r²SCAN gives CrCoRuGa (space group F-43m) a minimum Co–Ga interatomic distance of 2.54 Å, a minimum Cr–Co interatomic distance of 2.54 Å and a minimum Cr–Ru interatomic distance of 2.54 Å. r²SCAN gives trigonal Pu2YK3O9 (space group P-3m1) a net magnetic moment μ of 0.1 μB/atom. r²SCAN gives monoclinic W2AgYO8 (space group C2/m) a shear modulus of 41.8 GPa, a Young's modulus of elasticity of 112 GPa, a Poisson's ratio of 0.34, a mass per unit volume of 7.55 g/cm³, a bulk modulus B of 113 GPa and a universal anisotropy factor A_U of 0.57. r²SCAN predicts that Ba3Ga(BO3)3 (space group R-3) has an energy spacing of the two uppermost valence bands of 0.00 eV. r²SCAN+U predicts that monoclinic MnCoNiLi3O6 (space group C2) has a minimum Mn–O interatomic distance of 1.91 Å, a minimum Co–O interatomic distance of 1.93 Å, a minimum Li–O interatomic distance of 2.02 Å and a minimum Ni–O interatomic distance of 2.04 Å. r²SCAN gives tetragonal Al5Mn2Hf (space group I4/mmm) an interband part of Im ε(ω) at a photon energy of 0.5 eV of 52, an interband part of Im ε(ω) at a photon energy of 0.75 eV of 34, an interband part of Im ε(ω) at a photon energy of 1 eV of 33, an interband part of Im ε(ω) at a photon energy of 1.25 eV of 36, an interband part of Im ε(ω) at a photon energy of 1.5 eV of 26 and an interband part of Im ε(ω) at a photon energy of 2 eV of 25. r²SCAN gives orthorhombic SnAl2Sr6 (space group Immm) a resistivity × MFP, worst axis of 69.4 ×10⁻¹⁶ Ω m² and a current spin polarization of -8 %. r²SCAN predicts that monoclinic Ni3Co2Fe (space group P21/m) has a distance between nearest cobalt atoms of 2.44 Å, a minimum Co–Ni interatomic distance of 2.44 Å, a minimum Fe–Co interatomic distance of 2.46 Å and a distance between nearest nickel atoms of 2.46 Å. r²SCAN gives GdCu2Zn3 (space group P6/mmm) a resistivity × MFP, worst axis of 13.6 ×10⁻¹⁶ Ω m². r²SCAN+rVV10 gives tetragonal Bi3SnAg4Ba2 (space group P-4m2) an interband part of Im ε(ω) at a photon energy of 0.5 eV of 59, an interband part of Im ε(ω) at a photon energy of 0.75 eV of 23, an interband part of Im ε(ω) at a photon energy of 1 eV of 14, an interband part of Im ε(ω) at a photon energy of 1.25 eV of 10, an interband part of Im ε(ω) at a photon energy of 1.5 eV of 7.7 and an interband part of Im ε(ω) at a photon energy of 2 eV of 13. r²SCAN gives orthorhombic CoTaGe (space group Pnma) an interband part of Im ε(ω) at a photon energy of 0.5 eV of 37, an interband part of Im ε(ω) at a photon energy of 0.75 eV of 39, an interband part of Im ε(ω) at a photon energy of 1 eV of 39, an interband part of Im ε(ω) at a photon energy of 1.25 eV of 44, an interband part of Im ε(ω) at a photon energy of 1.5 eV of 29 and an interband part of Im ε(ω) at a photon energy of 2 eV of 24. r²SCAN+rVV10 gives C18H15Cl6NO5 (space group P1) a Pugh ratio (K/G) of 2.18, a longitudinal wave velocity of 3.42 km/s, a transverse acoustic velocity of 1.82 km/s, a Debye-averaged speed of sound of 2.04 km/s, a Debye temperature (Θ_D) of 270 K and a theoretical minimum κ_L of 0.78 W/m-K. r²SCAN gives orthorhombic In4RuNiSr2 (space group Amm2) a stiffness matrix element C11 of 101 GPa, a stiffness matrix element C12 of 61.0 GPa, a stiffness matrix element C13 of 30.5 GPa, a stiffness matrix element C22 of 93.8 GPa, a stiffness matrix element C23 of 33.9 GPa and a stiffness matrix element C33 of 56.9 GPa. HSE gives C14H21NO2S (space group P1) a calculated band-gap energy of 5.0 eV. r²SCAN gives orthorhombic Ga11Mg3 (space group Immm) a free-carrier plasma energy without interband screening of 6.72 eV, a lowest bare plasma energy over all polarisations of 5.69 eV, a first (lowest) plasmon energy of 13.70 eV, a quasi-static Q_LSPR (−ε_1/ε_2) at 633 nm of 0.99, a solar energy absorption of an opaque layer of 19 % and a visible light transmittance of a 10 nm film of 8 %. r²SCAN gives Mn2Au4Zn3 (space group C2/m) a net magnetic moment μ of 0.0 μB/atom. r²SCAN+U shifted to the HSE06 gap gives monoclinic CoCa2F6 (space group P21/c) a direct-transition absorption onset at α = 1 × 10⁴ cm⁻¹ of 7.68 eV, a calculated absorption onset energy minus bandgap of 2.62 eV, a direct-transition absorption onset at α = 10 × 10⁴ cm⁻¹ of 8.98 eV, a direct optical absorption coefficient α at λ = 589 nm of 0.00 per μm and an ideal solar cell efficiency for a 0.5 μm thick absorber with direct absorption only of 0.0 %. r²SCAN gives tetragonal AgCu2Y2 (space group P4/mbm) an yttrium electric field gradient (V_zz) of -3.42 ×10²¹ V/m², an EFG asymmetry parameter η at the Y site of 0.66, a copper electric field gradient (V_zz) of 4.26 ×10²¹ V/m², an EFG asymmetry parameter η at the Cu site of 0.02, a Cu quadrupolar coupling constant C_Q (absolute value) of 22.7 MHz and a frequency of the uppermost Cu NQR line of 11.3 MHz. r²SCAN gives tetragonal Ir3FeCe2Si4 (space group P-4m2) a density of states at the Fermi level of 0.45 per eV per atom. r²SCAN predicts that monoclinic SnCu3SeS3 (space group Cm) has a compression modulus of 77 GPa. r²SCAN gives tetragonal TlK3F4 (space group I4/mmm) a formation energy of -2.7 eV/atom. r²SCAN predicts that LaPtBN (space group P4/nmm) has a dip position in the reflection spectrum of 560 nm and a reflectivity at the dip wavelength of 25 %. r²SCAN+rVV10 predicts that monoclinic K2HgPt(CN)6·2H2O (space group P21/c) has a C 2p orbital occupancy per atom of 2.6, a centroid of the occupied C 2p PDOS (E_VBM = 0) of -2.99 eV, an O 2p orbital occupancy per atom of 5.0, a centroid of the occupied O 2p PDOS (E_VBM = 0) of -2.98 eV, a N 2p orbital occupancy per atom of 3.6 and a centroid of the occupied N 2p PDOS (E_VBM = 0) of -2.26 eV. r²SCAN predicts that TiPt2Cu (space group I4/mmm) has a titanium electric field gradient (V_zz) of -1.34 ×10²¹ V/m², an EFG asymmetry parameter η at the Ti site of 0.00, a Ti quadrupolar coupling constant C_Q (absolute value) of 8.00 MHz, a frequency of the uppermost Ti NQR line of 1.71 MHz, a copper electric field gradient (V_zz) of -3.10 ×10²¹ V/m² and an EFG asymmetry parameter η at the Cu site of 0.00. r²SCAN+rVV10 gives monoclinic ZrTe2Br5 (space group C2/m) an atomic volume of 34 Å³ per atom. r²SCAN gives monoclinic Y3PO3 (space group C2/m) a dE_g/dP of 18.5 meV/GPa, a calculated band-gap deformation potential dE_g/d ln V of -1.95 eV, a calculated V(∂E_g^dir/∂V) of 0.35 eV and a bulk modulus B of 105 GPa. r²SCAN gives hexagonal Ni2YSb (space group P63/mmc) a magnetic moment at the Ni site of 0.20 Bohr magnetons. r²SCAN gives orthorhombic GaAu3Ca2 (space group Fmmm) a density of states at the Fermi energy including spin-orbit interaction of 0.50 per eV per atom. r²SCAN+SOC predicts that tetragonal copper(I) selenide (Cu2Se) (space group P43212) has a valence-band spin splitting of 43 meV, a SOC-induced conduction-band spin splitting of 0.00 meV and a conduction-band spin-splitting coefficient α of 0.06 eV Å. r²SCAN+rVV10 gives C15H18N2O4S (space group P-1) an energy above hull (E_hull) of 214 meV per atom, a cohesive energy of 4.77 eV/atom and a mass per unit volume of 1.49 g/cm³. r²SCAN gives Sc12MgNi6 (space group Im-3) an interstitial electron count per f.u. of 0.67. r²SCAN+rVV10 gives tetragonal In2BaTe4 (space group P4/nbm) a m* of holes parallel to the (001) plane of 1.0 m_0 and a c-axis hole effective mass of 0.57 m_0.